First-principles data

Calculations on V_Ag^0 (site 3 of 7) in Au-Ag-Zn compound AuAg14Zn (space group Amm2) (32-atom cell) with r²SCAN yield a density of states within about 0.4 eV of the Fermi energy of 0.234 states/eV per atom.
Calculations on TiNbS4 (space group P2/m) with optPBE-vdW yield a density of states within about 0.4 eV of the Fermi energy of 0.487 states/eV per atom and an E_mix (ref. TiS2 and NbS2, both P-3m1) of 1.476 meV atom⁻¹.
With HSE, we obtain for the Mg-Sc-Sn compound MgSc6Sn (space group P-6m2) a density of states within about 0.4 eV of the Fermi energy of 1.081 states/eV per atom.
With r2SCAN+D3(BJ), we obtain for H_i^0 in HfSeTe (space group C2/m) (36-atom cell) a density of states within about 0.4 eV of the Fermi energy of 0.195 states/eV per atom.
Calculations on Sr2Cu4GaSn3 (space group P-4m2) with optB88-vdW yield a density of states within about 0.4 eV of the Fermi energy of 0.432 states/eV per atom.
Calculations on Se_i^0 in AlSbSe4 (space group C2/m) (36-atom cell) with DFT-LDA yield a density of states within about 0.4 eV of the Fermi energy of 0.406 states/eV per atom.
Calculations on In substituting for Al (next to 1 N) in Al8C3N4 (space group R-3m) (1 in 24) with TM yield a density of states within about 0.4 eV of the Fermi energy of 0.099 states/eV per atom.
Calculations on Ru substituting for Rh (11-fold site) in SrRh6Sb3As (space group P-6m2) (1 in 18) with WC yield a density of states within about 0.4 eV of the Fermi energy of 0.483 states/eV per atom.
With GGA-PBEsol, we obtain for Sc5Te8 (space group C2/m) a density of states within about 0.4 eV of the Fermi energy of 0.270 states/eV per atom.
With GGA-PBEsol, we obtain for a neutral Cr-on-Ir antisite (site 1 of 2) in CrIr2Rh (space group I-4m2) (32-atom cell) (remark: doubtful) a density of states within about 0.4 eV of the Fermi energy of 0.975 states/eV per atom, a spin polarization ratio near the Fermi energy of 18.60 %, a net spin magnetisation per cell of 8.742 μ_B and a largest on-site spin moment of 1.505 μ_B.
Calculations on the Nb-Au compound Nb2Au (space group I4/mcm) with DFT-LDA yield a density of states within about 0.4 eV of the Fermi energy of 1.043 states/eV per atom.
Calculations on Nb6WIr (space group Amm2) with HSE12s yield a density of states within about 0.4 eV of the Fermi energy of 0.614 states/eV per atom.
Calculations on Te_Cl (site 1 of 2) in cesium silver lead chloride (Cs2AgPbCl6) (space group I4/m) (1 in 18) with BLYP yield a density of states within about 0.4 eV of the Fermi energy of 0.304 states/eV per atom.
Calculations on Lu_Y in YB4 (yttrium tetraboride) (space group P4/mbm) (1 in 8) with r²SCAN yield a density of states within about 0.4 eV of the Fermi energy of 0.110 states/eV per atom.
Calculations on V_Si^0 (site 4 of 11) in Ge4Si11C (space group Cm) (32-atom cell) with GFN1-xTB (tight binding) yield a density of states within about 0.4 eV of the Fermi energy of 0.253 states/eV per atom.
With DFT-LDA, we obtain for SrFe2PAs (space group I4mm) a density of states within about 0.4 eV of the Fermi energy of 0.677 states/eV per atom.